Calculated properties

## Al2GaP3 [R3]
PBEsol results
static k value: 11.2

## cubic perovskite MgTlF3
r2SCAN results
static k value: 14.5